aqueous conversion of [Cu(C4H4O5)(H2O)5] (octahedral, doublet, ligand bound by 1 carboxyl O, protonated at alcohol O) to [Cu(C4H4O5)(H2O)2] (square pyramidal, doublet, ligand bound by 1 alcohol OH and 2 carboxyl O, protonated at coordinated alcohol O), balanced by liquid water; ligand, in any protonation state: L-malate by PBE0-D3(BJ)/SMD//B3LYP-D4 with no outer waters (remark: not checked against measurements) => Gibbs energy change under standard-state conditions at 25 °C -15.5 kJ/mol
aqueous conversion of [Ni(C7H3NO4)(H2O)3] (octahedral, triplet, ligand bound by 2 carboxyl O and 1 ring N) to [Ni(C7H3NO4)(H2O)4] (octahedral, triplet, ligand bound by 1 carboxyl O and 1 ring N), balanced by liquid water; ligand, in any protonation state: dipicolinate by LC-ωPBE-D3(BJ)/SMD//B3LYP-D4 with no outer waters (remark: not checked against measurements) => Gibbs energy change under standard-state conditions at 25 °C 23.8 kJ/mol
aqueous conversion of [Ca(H3SiO4)(H2O)6]⁺ (pentagonal bipyramidal, singlet, ligand bound by 1 O, protonated at O ×3) to [Ca(H3SiO4)(H2O)5]⁺ (octahedral, singlet, ligand bound by 1 O, protonated at O ×3), balanced by liquid water; ligand, in any protonation state: silicate by PBE0-D3(BJ)/SMD//B3LYP-D4 with no outer waters (remark: not checked against measurements) => Gibbs energy change under standard-state conditions at 25 °C -1.7 kJ/mol
aqueous conversion of [Mn(C3H2O4)(H2O)4] (octahedral, sextet, ligand bound by 2 carboxyl O) to [Mn(C3H2O4)(H2O)5] (octahedral, sextet, ligand bound by 1 carboxyl O), balanced by liquid water; ligand, in any protonation state: malonate by LC-ωPBE-D3(BJ)/SMD//B3LYP-D4 with no outer waters (remark: not checked against measurements) => Gibbs energy change under standard-state conditions at 25 °C 26.1 kJ/mol
the aqueous conversion of [Cu(C3H2O4)(OH)(H2O)2]⁻ (square pyramidal, doublet, ligand bound by 2 carboxyl O) to [Cu(C3H2O4)(OH)(H2O)3]⁻ (square pyramidal, doublet, ligand bound by 1 carboxyl O), balanced by liquid water; ligand, in any protonation state: malonate by PBE0-D3(BJ)/SMD//B3LYP-D4 with no outer waters (remark: not checked against measurements) => Gibbs energy change under standard-state conditions at 25 °C 27.1 kJ/mol
aqueous conversion of [Al(HO2)3(H2O)3] (octahedral, singlet, ligand bound by 3 O, protonated at O ×3) to [Al(HO2)2(H2O2)(OH)(H2O)2] (octahedral, singlet, ligand bound by 2 O and 1 OH, protonated at O ×3 and coordinated O), balanced by liquid water; ligand, in any protonation state: peroxide by ωB97M-V/SMD//B3LYP-D4 with no outer waters (remark: not checked against measurements) => Gibbs energy change under standard-state conditions at 25 °C 3.2 kJ/mol
aqueous conversion of [Sr(C2H4NO2)(H2O)7]⁺ (dodecahedral, singlet, ligand bound by 1 carboxyl O) to [Sr(C2H4NO2)(H2O)5]⁺ (pentagonal bipyramidal, singlet, ligand bound by 1 amine N and 1 carboxyl O), balanced by liquid water; ligand, in any protonation state: glycinate by PBE0-D3(BJ)/SMD//B3LYP-D4 with no outer waters (remark: not checked against measurements) => Gibbs energy change under standard-state conditions at 25 °C 3.7 kJ/mol
the aqueous conversion of [Ga(C2H2O2S)(H2O)4]⁺ (octahedral, singlet, ligand bound by 1 carboxyl O and 1 thiol S) to [Ga(C2H3O2S)(OH)(H2O)2]⁺ (trigonal bipyramidal, singlet, ligand bound by 1 carboxyl O and 1 thiol S, protonated at carboxyl O), balanced by liquid water; ligand, in any protonation state: thioglycolate by PBE0-D3(BJ)/SMD//B3LYP-D4 with no outer waters (remark: not checked against measurements) => Gibbs energy change under standard-state conditions at 25 °C 5.7 kJ/mol
the aqueous conversion of C4H5O4⁻ (singlet, protonated at carboxyl O) to C4H5O4⁻ (singlet, closed by a hydrogen bond from an acidic OH to another of its oxygens, protonated at carboxyl O), ligand, in any protonation state: succinate by r²SCAN-D4/SMD//B3LYP-D4 with no outer waters (remark: not checked against measurements) => Gibbs energy change under standard-state conditions at 25 °C -23.4 kJ/mol
aqueous conversion of [Co(CH2N5)(OH)(H2O)3] (trigonal bipyramidal, quartet, ligand bound by 1 ring N) to [Co(CH2N5)(OH)(H2O)2] (tetrahedral, quartet, ligand bound by 1 ring N), balanced by liquid water; ligand, in any protonation state: 5-aminotetrazolate by PBE0-D3(BJ)/SMD//B3LYP-D4 with no outer waters (remark: not checked against measurements) => Gibbs energy change under standard-state conditions at 25 °C -1.8 kJ/mol
aqueous conversion of [MoO3(C2H5O2)]⁻ (tetrahedral, singlet, ligand bound by 1 alcohol O, protonated at alcohol O) to [MoO2(C2H4O2)(OH)]⁻ (trigonal bipyramidal, singlet, ligand bound by 2 alcohol O), balanced by liquid water; ligand, in any protonation state: ethylene glycol by PBE0-D3(BJ)/SMD//B3LYP-D4 with no outer waters (remark: not checked against measurements) => Gibbs energy change under standard-state conditions at 25 °C 10.3 kJ/mol
the aqueous conversion of [TiF2(OH)3(H2O)]⁻ (octahedral, singlet) to [TiF2(OH)3]⁻ (trigonal bipyramidal, singlet), balanced by liquid water by ωB97M-V/SMD//B3LYP-D4 with 12 explicit outer waters and a learned potential's vibrations (remark: not checked against measurements; unsure by about 10 kJ/mol) => Gibbs energy change under standard-state conditions at 25 °C 2.0 kJ/mol